Hf5C4N(001) (I4/m), 4.6-Å-thick slab by r2SCAN+SOC (remark: doubtful: it includes the strain energy of another functional's geometry) → surface energy 1.99 J m-2
Pb2SrTe3(11-20) (P-3m1), 4.6-Å-thick slab by SevenNet-l3i5 (machine-learned potential) → surface energy 0.22 J m-2
Al2LaGe2(11-20) (P-3m1), 6.4-Å-thick slab by GGA-PBEsol → ⟨d_NN⟩ 2.640 Å, slab thickness d between the centres of the outermost atoms 4.595 Å, smallest interatomic separation 2.529 Å
Al2Ga4AsSb5 (P1), gallium-site tin (SnGa) (next to 4 Sb), 1 in every 12 substituted by PET-MAD-S 1.6 (machine-learned potential) → substitutional energy 0.65 eV
GaCuZr(11-20) (P-6m2), 4.1-Å-thick slab by r²SCAN → density of states within about 0.2 eV of the Fermi energy 1.152 states/eV per atom
ZnAuYLa (P4mm), neutral gold self-interstitial (Au_i), 32-atom supercell by r²SCAN → largest atomic shift in the host crystal 1.363 Å
AuPd2RhSc4(10-10) (R-3m), 6.7-Å-thick slab by r²SCAN → density of states within about 0.2 eV of the Fermi energy 0.692 states/eV per atom
Pd2Co3 (P-6m2), cobalt-site iron (FeCo) (site 1 of 4), with 5.56% iron by r²SCAN → density of states within about 0.4 eV of the Fermi energy 0.858 states/eV per atom, spin polarization near the Fermi level -69.61 %, net spin magnetisation per cell 39.79 μB, maximum site-projected spin moment 3.228 μB
NiPtGe (P4/nmm) by GGA-PBEsol → density of states within about 0.4 eV of the Fermi energy 0.230 states/eV per atom
wolfram (W) by r²SCAN → bulk modulus B 321 GPa; vs experiment: bulk modulus = 314 GPa (at low temperature)
ScFeSi (P4/nmm) by TPSS → density of states within about 0.4 eV of the Fermi energy 0.745 states/eV per atom
AlZnZr2, (100) thin film, ~11 Å thick ({110} of the parent tetragonal lattice), outermost Al replaced by In by vdW-DF2 → computed electronic band gap 0.00 eV